Calculated properties

1. monoclinic HfO2 in P21/c, tungsten atom occupying a hafnium lattice site paired with a magnesium atom occupying a hafnium lattice site (W_Hf–Mg_Hf), charge +1, spin 1/2, about C1 symmetry, nucleus: W with 7 O at 1.80 to 2.24 Å, part of the defect, 3.7 Å from the atom with the most spin: DD-PBE0 on HSE06 geometries (remark: transition-metal guests' couplings missed their lab check; this charge is never the stable one; the isotropic part lacks core polarization) axial hyperfine parameter b for ¹⁸³W (with A∥ = a + 2b) 0.03 MHz